Computed values

A Si atom occupying a Hf lattice site complexed with a Si atom occupying a Hf lattice site in polar orthorhombic hafnia (Pca2₁) (charge -1, spin 1/2, about C1 symmetry, nucleus: Hf with 7 O at 2.05 to 2.68 Å, 3.24 Å from the atom with the most spin) was studied in DD-PBE0 on HSE06 geometries (remark: this charge is never the stable one; the electron may be partly the host's own; the isotropic part lacks core polarization), where its Hf-177 isotropic HFCC equals 12.6 MHz and its ¹⁷⁷Hf anisotropic hyperfine parameter b (A∥ = a + 2b) equals 0.82 MHz.